Simulation summary

crystal & space group & theory & calculated density [g/cm3] & mean NN distance [Å] & length of lattice vector a [Å] & unit-cell parameter c [Å] & mean Fe-site bond distance (CN = 4) [Å] \\
\hline
NiFeS$_{2}$ & P$\bar{4}$m2 & rVV10 & 4.378 & 2.236 & 3.709 & 4.926 & 2.236 \\